{"compound": "SrAl6Zn4", "space_group": "P-6m2, hexagonal", "method": "DFT-r2SCAN", "theoretical density [g/cm^3]": 4.328, "average nearest-neighbor distance ⟨d_NN⟩ [Å]": 2.664, "lattice parameter a [Å]": 7.378, "unit-cell edge length c [Å]": 4.159, "average Al-site bond length (first coordination sphere) [Å]": 2.891}
{"compound": "K2NaLaF6", "space_group": "P4/mbm, tetragonal", "method": "DFT-HSE06", "theoretical density [g/cm^3]": 3.131, "average nearest-neighbor distance ⟨d_NN⟩ [Å]": 2.361, "lattice parameter a [Å]": 6.300, "unit-cell edge length c [Å]": 9.463}
{"compound": "LaIrRhPt3", "space_group": "Imma", "method": "DFT-r2SCAN", "theoretical density [g/cm^3]": 15.51, "average nearest-neighbor distance ⟨d_NN⟩ [Å]": 2.737, "lattice parameter a [Å]": 8.702, "b lattice parameter [Å]": 9.394, "unit-cell edge length c [Å]": 5.340, "average nearest-neighbor distance at the 8-coordinate Ir site [Å]": 2.668}
{"compound": "Mo3InO9", "space_group": "P6mm, hexagonal", "method": "DFT-r2SCAN", "theoretical density [g/cm^3]": 4.881, "average nearest-neighbor distance ⟨d_NN⟩ [Å]": 1.886, "lattice parameter a [Å]": 7.281, "unit-cell edge length c [Å]": 4.051, "average nearest-neighbor distance at the 6-coordinate Mo site [Å]": 1.958}